{"compound": "amorphous 5:1:6 indium-gallium-zinc oxide", "system": "O atom (bonded to 2 In and 2 Zn; 3.75 Å from the defect) at an O vacancy (charge 0; the missing O was bonded to 1 In and 3 Zn; nearest metals In at 1.5 Å, Zn at 1.8 Å, Zn at 1.9 Å, Zn at 2.6 Å and Zn at 3.0 Å)", "method": "r2SCAN meta-GGA", "remark": "not checked against measurements; a learned potential made the glass; with the core hole its sign may differ", "initial-state O 1s binding-energy shift (relative to its element's mean in the defect-free film) [eV]": -0.01, "initial-state O 1s binding-energy shift (relative to the same atom without the defect) [eV]": 0.03}
{"compound": "wurtzite AlN with Ca on 8.33% of the cation sites and Zr on 8.33% of the cation sites", "system": "(0001) film at -2% biaxial strain, one quasi-random Al40Ca4Zr4N48 cell", "method": "r2SCAN+rVV10", "mean Born effective charge of Al (perpendicular to c) [e]": 2.56, "mean Born effective charge of Al (along c) [e]": 2.70, "mean Born effective charge of Ca (perpendicular to c) [e]": 2.20, "mean Born effective charge of Ca (along c) [e]": 2.35, "mean Born effective charge of Zr (perpendicular to c) [e]": 3.90, "mean Born effective charge of Zr (along c) [e]": 4.16}
{"compound": "Ge (germanium)", "space_group": "Fd-3m", "system": "periodically ordered alloy containing 1 Si_Ge per 8 Ge lattice sites, electrically neutral P-43m cell of Ge7Si, tensile test along [111], fully relaxed apart from the imposed strain", "method": "r2SCAN meta-GGA", "transverse strain (perpendicular to the load and to [1-10], at 1% tensile strain) [%]": -0.1, "transverse strain (perpendicular to the load and to [1-10], at 2.5% tensile strain) [%]": -0.3, "transverse strain (perpendicular to the load and to [1-10], at 5% tensile strain) [%]": -0.5, "transverse strain (perpendicular to the load and to [1-10], at 7.5% tensile strain) [%]": -0.7, "transverse strain (perpendicular to the load and to [1-10], at 10% tensile strain) [%]": -1.0, "transverse strain (perpendicular to the load and to [1-10], at 12.5% tensile strain) [%]": -1.0}
{"compound": "amorphous InGaZnO4 generated with a cooling rate of 270 K/ps", "system": "O atom (of a hydroxyl; neighbours In at 2.15 Å (which has 5 O), In at 2.18 Å (6 O), In at 2.43 Å (7 O); H at 0.978 Å; 0.98 Å from the defect) at interstitial H (charge +1; as a hydroxyl; nearest metals In at 2.6 Å, In at 2.7 Å, In at 2.8 Å, Ga at 2.8 Å and Zn at 2.9 Å)", "method": "r2SCAN with a full core hole", "remark": "such values missed their lab check; a learned potential made the glass; includes a lasting rearrangement of the glass", "shift of the onset of the O K-edge absorption (relative to the same atom without the defect) [eV]": 1.86, "shift of the centroid of the O K-edge absorption (relative to the same atom without the defect) [eV]": 0.79}
{"compound": "MoBr3 (molybdenum tribromide)", "space_group": "P63/mcm", "method": "rev-vdW-DF2", "remark": "has imaginary modes; open d shells are described poorly without a U", "energy of a Pmmn structure above this one [eV/atom]": 0.006}
{"compound": "wurtzite AlN", "space_group": "P63mc", "system": "Hg on Al's site, in its lowest form at each charge", "method": "HSE06 hybrid DFT", "remark": "not checked against measurements", "change in formation energy at a hydrostatic volume change of -1.5% (charge -1, Fermi level at the valence band top) [meV]": 232, "change in formation energy at a hydrostatic volume change of +1.5% (charge -1, Fermi level at the valence band top) [meV]": -227, "change in formation energy at -2% biaxial strain in the (001) plane (charge -1, Fermi level at the valence band top) [meV]": 570, "change in formation energy at +2% biaxial strain in the (001) plane (charge -1, Fermi level at the valence band top) [meV]": -600, "change in formation energy at -1% strain under uniaxial stress along [100] in the most favourable orientation (charge -1, Fermi level at the valence band top) [meV]": 106, "change in formation energy at +1% strain under uniaxial stress along [100] in the most favourable orientation (charge -1, Fermi level at the valence band top) [meV]": -110}
{"compound": "a Si vacancy near the interface of pseudomorphic Si0.75Ge0.25 on Si(001)", "system": "0.7 Å into the Si0.75Ge0.25 from interface 1, at a site bonded to 1 Ge + 3 Si", "method": "HSE06 hybrid DFT", "remark": "one site in one model", "net spin moment (charge state 0) [μB]": 0.00, "shortest distance across the vacancy, Si-Si (charge state 0) [Å]": 2.89}
{"compound": "boundary self-diffusion in fcc Ir along the Σ5 (310)[001] STGB", "method": "RPBE", "remark": "the same calculation in r2SCAN missed its lab check", "migration barrier of the Ir vacancy (along [001]) [eV]": 1.23, "migration barrier of the Ir vacancy (along [1-30]) [eV]": 1.34, "migration barrier of the Ir self-interstitial (along [001]) [eV]": 0.41, "migration barrier of the Ir self-interstitial (along [1-30]) [eV]": 0.34}
{"compound": "gaseous Hf(MeCp)2(OMe)⁻", "system": "singlet, anion of: methoxobis(methylcyclopentadienyl)hafnium", "method": "ωB97X-D3(BJ)", "remark": "more diffuse functions might bind the anion more", "shortest Hf-C distance (center to ligand) [Å]": 2.381, "longest Hf-C distance (center to ligand) [Å]": 2.547, "Hf-O distance [Å]": 2.024, "MeCp-Hf-MeCp angle [degrees]": 139, "smallest MeCp-Hf-O angle [degrees]": 110, "largest MeCp-Hf-O angle [degrees]": 111}
{"compound": "adsorbate-free Co (0001) facet", "system": "surface Co atom (bonded to 9 Co, and to O of the adsorbate; level with the adsorbate-free surface's top heavy atom; one of 2 alike) beside reacted MoOCl4 (split into Cl2MoO (on Co) and 2 × Cl (on Co)), coverage 1.19 × 10¹⁴ cm⁻²", "method": "r2SCAN+rVV10", "remark": "other products may be lower", "shortest bond length Co-Co [Å]": 2.41, "longest bond length Co-Co [Å]": 2.66, "bond length Co-O (to the adsorbate) [Å]": 2.05}
{"compound": "hydrogen-passivated silicon (001) 2×1 surface at −3.0% strain parallel to the surface", "system": "reaction H* + H* → H2(g) (recombinative desorption) at neighbouring atoms of two dimers in one row (Si-H and Si-H), 2.22 nm² supercell", "method": "RPBE//r2SCAN+rVV10", "remark": "not checked against measurements", "reaction energy (to the separated products) [eV]": 2.13, "reaction energy (to the adsorbed products, before desorption) [eV]": 2.15, "desorption energy of the gaseous product [eV]": -0.02}
{"compound": "YAl3N4", "space_group": "Cm", "system": "Ti on Al's site, an ordered alloy, on the 2a site with 4 N neighbours at a mean 1.95 Å", "method": "r2SCAN with HSE06 band edges", "remark": "a further charge may be stable; this method missed its lab check", "highest stable charge [e]": 1, "lowest stable charge [e]": 0.00}
{"compound": "gas-phase dissociative ionization e⁻ + Ir(MeCp)(cod) → Ir(MeCp) + cod⁺ + 2 e⁻", "system": "cod: 1,5-cyclooctadiene", "method": "ωB97M-V//ωB97X-D3(BJ)", "remark": "not checked against measurements", "thermochemical threshold energy at 0 K [eV]": 13.75}
{"compound": "α-quartz silicon dioxide", "space_group": "P3221", "system": "nearest-neighbor S_O–V_O pair, μ_tot(q = 0) = 0 μB, μ_tot(q = -1) = 1 μB", "method": "HISS + one-dimensional multiphonon theory with HSE06 coupling", "remark": "the same atoms are lower as another defect; other routes probably dominate; such values missed their lab check badly, and real capture can be far faster", "direct multiphonon capture cross-section at 300 K (electron capture at charge 0) [cm²]": 7.1e-20}
{"compound": "β-silicon nitride", "system": "nearest-neighbor Ge_Si–H_i pair, charge-state-specific ground-state geometry", "method": "HSE06 hybrid DFT", "remark": "not checked against measurements", "change in formation energy at a hydrostatic volume change of -1.5% (charge +1, Fermi level at the valence band top) [meV]": 146, "change in formation energy at a hydrostatic volume change of +1.5% (charge +1, Fermi level at the valence band top) [meV]": -143, "change in formation energy at -2% biaxial strain in the (001) plane (charge +1, Fermi level at the valence band top) [meV]": 326, "change in formation energy at +2% biaxial strain in the (001) plane (charge +1, Fermi level at the valence band top) [meV]": -340, "change in formation energy at -1% strain under uniaxial stress along [100] in the most favourable orientation (charge +1, Fermi level at the valence band top) [meV]": 38, "change in formation energy at +1% strain under uniaxial stress along [100] in the most favourable orientation (charge +1, Fermi level at the valence band top) [meV]": -57}
{"compound": "Cu(100) with 1/4 ML of substitutional Co in the topmost layer", "method": "DFT (PBEsol)", "remark": "the added element's arrangement is assumed", "work function [eV]": 4.70}